First-principles data

## bare Al(111), C atom (bonded to 3 H and C; one of 2 alike) of intact adsorbed acetylacetone (enol), coverage 0.91 per nm²
r2SCAN on r2SCAN+rVV10 geometries results
remark: the hole is probably overscreened in this small cell
Bader charge of C (with the core hole, counting its charge): -1.15 e
adsorbate's gain of Bader electrons with the core hole (which overstates the charge transfer): 0.39

## gaseous thiophene, C atom (bonded to H and 2 C; one of 2 alike), isolated molecule
r2SCAN on r2SCAN+rVV10 geometries results
Bader charge of C (ground state): 0.11 e
Bader charge of C (with the core hole, counting its charge): -1.20 e

## clean RuAl(110), C atom (in C2H5Ga; bonded to 3 H and C) of reacted GaEt3 (split into C2H5Ga (on Al and Ru) and 2 × C2H5 (on Ru)), adsorbed at an areal density of 1.00/nm²
r2SCAN on r2SCAN+rVV10 geometries results
remark: other products may be lower; the hole is probably overscreened in this small cell; a charge-transfer final state, so the main line may lie higher
Bader charge of C (with the core hole, counting its charge): -1.10 e
adsorbate's gain of Bader electrons with the core hole (which overstates the charge transfer): 0.78

## Mo(110)-(2×1) with 0.5 ML of O in threefold hollow sites, C atom (bonded to 3 H and C; one of 3 alike) of intact adsorbed tBuCOOH, adsorbed at an areal density of 0.89/nm²
r2SCAN on r2SCAN+rVV10 geometries results
Bader charge of C (ground state): 0.00 e
range of the initial-state C 1s shifts over the like atoms (highest less lowest): 0.32 eV

## 0.25 ML O(fcc)/Ir(111)-(2×2), C atom (in CH3Cl2Si; bonded to 3 H and Si) of reacted SiMeCl3 (split into CH3Cl2Si (on Ir and O) and Cl (on Ir)), adsorbed at an areal density of 0.98/nm²
r2SCAN on r2SCAN+rVV10 geometries results
remark: other products may be lower
Bader charge of C (ground state): -0.80 e
Bader charge of C (with the core hole, counting its charge): -1.42 e
adsorbate's gain of Bader electrons with the core hole (which overstates the charge transfer): 0.37

## a-HfO$_{2}$ with OH coverage of 6.7 nm⁻², C atom (bonded to 3 H and N; one of 2 alike) of intact adsorbed SiMe3(NMe2), adsorbed at an areal density of 0.84/nm²
r2SCAN on r2SCAN+rVV10 geometries results
remark: one small patch, and a learned potential made the glass
Bader charge of C (ground state): 0.32 e
Bader charge of C (with the core hole, counting its charge): -0.79 e
adsorbate's gain of Bader electrons with the core hole (which overstates the charge transfer): 0.11
range of the initial-state C 1s shifts over the like atoms (highest less lowest): 0.13 eV

## β-Si3N4(0001) with 6.0 NH2 and 6.0 NH per nm², C atom (bonded to 3 H and C; one of 3 alike) of intact adsorbed AlEt3, coverage 0.67 per nm²
r2SCAN on r2SCAN+rVV10 geometries results
Bader charge of C (ground state): 0.04 e
Bader charge of C (with the core hole, counting its charge): -1.08 e
adsorbate's gain of Bader electrons with the core hole (which overstates the charge transfer): 0.06
range of the initial-state C 1s shifts over the like atoms (highest less lowest): 0.17 eV

## Ru(0001) surface with a 1/4 ML p(2×2) oxygen adlayer in hcp hollow sites, C atom (bonded to 3 H and Si; C-Si 1.86 Å; one of 4 alike) of intact adsorbed SiMe3(NHSiMe3), adsorbed at an areal density of 0.99/nm²
r2SCAN on r2SCAN+rVV10 geometries results
Bader charge of C (ground state): -0.69 e
range of the initial-state C 1s shifts over the like atoms (highest less lowest): 0.25 eV